Task: estimate the r²SCAN on r²SCAN+rVV10 geometries result for a Cl atom (bonded to Al; accepting an H bond from O; one of 2 alike) of intact adsorbed AlCl3 on (001)-oriented monoclinic HfO2 after surface hydroxylation (7.6 × 10¹⁴ OH/cm² in bridging sites) (at a coverage of 0.95/nm²) (remark: at best metastable, as a reacted form is lower).
Answer: Bader atomic charge q(Cl) in the electronic ground state -0.80 e, Q_Bader of Cl (final state, incl. core-hole charge) 0.02 e and core-hole-induced increase in the adsorbate's Bader electron count (overestimates CT) 0.12